Calculated properties

Crystal & System & Method & Remark & Thermodynamic transition level (+1/0) with respect to the valence band maximum of orthorhombic HfO2 [eV] & Thermodynamic transition level (0/-1) with respect to the valence band maximum of orthorhombic HfO2 [eV] \\
\hline
H interstitial defect in the vicinity of the orthorhombic HfO2(100)/a-SiO2 interface & 1.0 Å from interface 2 in a-SiO2, bonded to 1 O for q = +1 and to 1 Hf + 1 Si for q = -1 & DFT (r2SCAN) & one site in one model; a metastable level in HSE06; the H stays a proton, with its electrons on the stack's own atoms; the same calculation in HSE06 missed its lab check & 4.69 & 2.70 \\